Computed values

monoclinic TiCu4GeSe6 (Cm) / r2SCAN meta-GGA / crystal density: 5.435 g cm⁻³ / average distance from each atom to its closest neighbor: 2.390 Å / lattice constant a: 6.852 Å / cell length b: 11.66 Å / lattice constant c: 6.832 Å / lattice angle β of the conventional cell: 108.3 degrees